DFT results

SrCoO$_2$F [Imma, #74]; r2SCAN+U; formation energy from the elements -2.4 eV atom⁻¹
Fe$_2$MoO$_6$ [P-42$_1$m, #113]; r2SCAN+U; formation energy from the elements -1.7 eV atom⁻¹
GeV2S5 [P-1]; r2SCAN+rVV10; formation energy from the elements -0.9 eV atom⁻¹
ZnScInSe4 [C2/c]; r2SCAN+rVV10; formation energy from the elements -1.2 eV atom⁻¹
Mg$_2$Ga$_2$O$_3$ [C2/m, #12]; r²SCAN; formation energy from the elements -2.1 eV atom⁻¹
HfTc2O6 [C2/m]; r²SCAN; formation energy from the elements -2.3 eV atom⁻¹
Cu$_2$ZnO$_2$ [P2$_1$2$_1$2$_1$, #19]; r²SCAN; formation energy from the elements -0.8 eV atom⁻¹
TiRu2O7 [P42/mmc]; r2SCAN+rVV10; formation energy from the elements -1.6 eV atom⁻¹
Al$_4$GeC$_2$ [P2$_1$, #4]; r²SCAN; formation energy from the elements 0.1 eV atom⁻¹
ZnAu$_3$GaSe$_4$ [P2/m, #10]; r2SCAN+rVV10; formation energy from the elements -0.4 eV atom⁻¹
AgNbO$_3$ [C2/c, #15]; r²SCAN; formation energy from the elements -2.0 eV atom⁻¹
pre-perovskite PbTiO3 [I4/m]; r²SCAN; formation energy from the elements -2.5 eV atom⁻¹ [measured: PbTiO3 (macedonite, P4mm): formation enthalpy = -1198.7 kJ/mol (298.15 K)]